Computed values

Compound, Symmetry, Method, "Lattice thermal conductivity along the most conductive direction at 300 K (BTE, r2SCAN) [W/m·K]"
Mg4Se3S, R3m, DFT (r2SCAN), 19.14